At the hybrid DFT (HSE06) level, a single Au atom adsorbed on a free-standing 2H-WSe2 monolayer at +4% biaxial strain shows an equilibrium charge state at midgap of 0.00 e, an upper limit of the stable charge-state range of 1 e and a most negative thermodynamically stable charge of 0.00 e.